First-principles data

Compound & Symmetry & Case & Theory & Remark & Result \\
\hline
TiWN & P31m & - & PET-MAD-S 1.6 (machine-learned potential) & without LO-TO splitting & maximum zone-center phonon frequency (no LO-TO splitting) 638 cm-1 \\
HfMo2N3 & P63/mmc & +1% biaxial strain in the (11-20) plane & r²SCAN+rVV10 & - & D(E) averaged from about 0.4 eV below to about 0.4 eV above E_F 0.333 states/eV per atom \\
GaAlN2 & P3m1 & P3m1 order with 12% unlike pairs & RPBE+D3 & doubtful: it includes the strain energy of another functional's geometry & ΔE_f -0.83 eV atom⁻¹ \\
SnSiO4 & P21 & -0.5% biaxial strain in the (010) plane & DFT (PBEsol) & - & longest Sn–X distance (X = first-shell neighbor) 2.185 Å; relative change in the (010) interplanar spacing 0.134 % \\
SnGe₁₁ & P3m1 & - & DFT (PBEsol) & - & atomic volume 24.9 Å³ per atom \\
CdI2 & - & sheet & r²SCAN+rVV10 & - & in-plane ⟨Y_2D⟩ 26.53 N/m \\
CsCl-type AgZn & - & -1.5% biaxial strain parallel to (001) & DFT (PBE) & doubtful & E(ε) − E(0) 2.208 meV per atom \\
Ti2SiGe & Pmmm & +3% biaxial strain in the (001) plane, other dimensions held & DFT (PBE) & - & D(E) averaged from about 0.2 eV below to about 0.2 eV above E_F 0.626 states/eV per atom; direction-averaged in-plane stress σ_ip (positive for tension) 8.466 GPa \\